First-principles data

A complex of Te at the P position and the P vacancy (TeP–VP) in cubic GaP (net charge 0 e) was studied in r²SCAN, where its q_Bader(Ga) for one atom 1.8 Å from the defect center equals 0.50 e, its mean Bader charge per atom for 2 Ga atoms lying 2.7 Å from the defect center equals 0.55 e, its mean Bader charge per atom for 2 Ga atoms lying 3.3 Å from the defect center equals 0.75 e, its mean Bader charge per atom for 2 P atoms lying 3.3 Å from the defect center equals -0.81 e, its q_Bader(P) for one atom 3.4 Å from the defect center equals -0.79 e and its q_Bader(Ga) for one atom 3.7 Å from the defect center equals 0.61 e.